Calculations on Li$_{2}$MgI$_{4}$ (#111) with hybrid DFT (HSE06) yield a calculated smallest direct gap of 4.660 eV. With hybrid DFT (HSE06), we obtain for a two-dimensional crystal of ZrSSe (on the lattice of PtSSe) a calculated smallest direct gap of 1.978 eV.